We ran r²SCAN with HSE06 band edges on a Mo-on-N antisite in MoMg₃N₄ (#31) (position 2a, x/a = 0, y/b = 0.83, z/c = 0.14) (remark: further charges may be stable) and found that its unpaired electron count at charge +1 is 2, its unpaired electron count at charge 0 is 1, its unpaired electron count at charge -1 is 0.00 and its unpaired electron count at charge -2 is 1.
When a H interstitial in dolomite calcium magnesium dicarbonate is calculated with r²SCAN with HSE06 band edges (remark: further charges may be stable), the transition level (+/−) above Ev is 3.57 eV and the transition level (+/−) below Ec is 3.64 eV.